Calculated properties

According to DFT-PBE, CoNi2Cu3 [Pmmm] ([010] axis strained uniaxially by -2%) has a net magnetic moment of 0.45 μB/atom. According to DFT-PBEsol, Ba2CuTeSe6 [I4/m] (under 1 GPa pressure) has a density of states within about 0.2 eV of the Fermi level of 0.243 states/eV per atom. At the DFT-PBE level, Ge3Si3N8 [P-6] (at 20 GPa) shows a lattice constant a of 7.638 Å, a lattice constant c of 2.940 Å, a density of 4.631 g/cm³, a mean distance to the nearest neighbour of 1.731 Å, a shortest distance from Si to its first shell of neighbours of 1.698 Å and a longest distance from Si to its first shell of neighbours of 1.719 Å. At the PET-MAD-S 1.6+D3(BJ) (machine-learned potential) level, SnPI [Cm] (remark: without LO-TO splitting) shows a highest zone-center phonon frequency of 325 cm-1. According to PBE+D3(BJ), HfSnS4 [P-3m1] has a calculated smallest direct gap of 1.621 eV. At the PET-OMat-S (machine-learned potential) level, GeTiO4 [F-43m] shows a bulk modulus of 98 GPa. At the PW91 level, KNaNiF4 [I4mm] shows a largest spin moment on one atom of 1.561 μB. At the DFT-PBE level, Ni2Al5 [R-3m] (+0.8% biaxial strain in the (0001) plane) shows a density of states within about 0.2 eV of the Fermi level of 0.380 states/eV per atom. According to revPBE+D3(BJ), GaAl3N4 [P3m1] (biaxially strained by +1.5% in the (0001) plane) has a hole mass (harmonic mean over directions) of 0.646 m_e. According to LDA (VWN), Mg3ZnO4 [Cmmm] has a calculated smallest direct gap of 3.397 eV. At the MACE-MPA-0 (machine-learned potential) level, ZrSnSe4 [Imma] (biaxially strained by +2% in the (100) plane) shows an energy relative to the unstrained cell of 3.649 meV/atom and a mean in-plane stress, positive in tension of 1.001 GPa. At the DFT (LDA) level, IrCo4Ni2 [Cm] shows a net magnetic moment of 0.94 μB/atom.